Simulation summary

Q: What does r²SCAN+U give for the Mg$_{2}$VO$_{3}$ (10$\bar{1}$3) surface (P$\bar{3}$m1) (remark: may be polar)?
A: The surface energy is 1.60 J/m^2.

Task: estimate the DFT-r2SCAN result for a (11-20) slab of SmCo4Cu (P-6m2).
Answer: surface energy 1.76 J/m^2